Computed values

r2SCAN meta-GGA predicts that the (110) surface of rock-salt BaSe (Fm-3m) (11.6 Å film) has an ionization potential (IP) of 3.91 eV. In the lab, BaSe (cubic, Fm-3m) shows an ionisation energy of 4.7 eV (298 K, photoelectric threshold).
DFT (PBEsol) predicts that a (110) film of GaAlN2 (about 8 Å thick ({100} on the underlying cubic axes)) has an ionization potential (IP) of 4.40 eV.
PBEsol+D3(BJ) predicts that a two-dimensional crystal of Ga2 S1 Se1 (P-3m1) (2 layers) has an ionization potential (IP) of 5.73 eV.
DFT (PBE) gives the (11-20) surface of ZnSiP2 (R3m) (7.5 Å film) an ionization potential (IP) of 5.30 eV.
DFT (PBE) predicts that a phenacite-type trigermanium tetranitride(0001) slab (4.6 Å film) has an ionization potential (IP) of 6.09 eV.
r2SCAN+D3(BJ) predicts that a two-dimensional crystal of S1 Se3 W2 (C2/m) (1 layer) (remark: doubtful) has an ionization potential (IP) of 5.59 eV.
rVV10 gives a two-dimensional crystal of Bi3 Sb1 Se1 Te5 (Cm) (1 layer) (remark: doubtful) an ionization potential (IP) of 5.61 eV.
PBE+D3(BJ) gives a sheet of WMoS4 (Cm) (2 layers) (remark: doubtful) an ionization potential (IP) of 5.37 eV.